First-principles data

r²SCAN+U run on Y2Cu2O5 [Pnma] finished: net magnetization = 0.00 μ_B/atom